crystal	theory	remark	unrelaxed work of separation [J/m²]	spacing [Å]	work function of the contact [eV]	change of vacuum level on adding the sheet [eV]
monolayer MoS2 on V(110)	r²SCAN+rVV10	the sheet didn't stay whole	2.45	2.01	4.94	0.0514
1L-MoS$_2$/IrO$_2$(110)	r²SCAN+rVV10	-	0.685	2.05	6.01	-0.708